r2SCAN-D4/SMD//B3LYP-D4 gives the aqueous cleavage of the Si-O bond of Si(OH)3-OCH3 (a cluster model of deposited SiO2) by HF2⁻ (3 added explicit waters, c(etchant) = 1 mol/L, associative path instead of the lowest path located) (remark: this method missed its lab check) a Gibbs energy barrier at 25 °C (largest rise from the reactants or any minimum reached first) of 57.6 kJ/mol. harmonic transition-state theory on r2SCAN+rVV10//rev-vdW-DF2 gives the reaction Ti(N(CH3)2)2* → Ti(CH3NCH2)(N(CH3)2)* + H* on Al-terminated Al3Ti(110) (remark: the same calculation in rev-vdW-DF2 missed its lab check on barriers; may include the slab's own magnetism; the barrier may be too low, as DFT didn't follow the whole path) a log10 of the forward rate constant in s⁻¹ (200 °C) of 7.0, a log10 of the forward rate constant in s⁻¹ (300 °C) of 7.9 and a log10 of the forward rate constant in s⁻¹ (400 °C) of 8.6.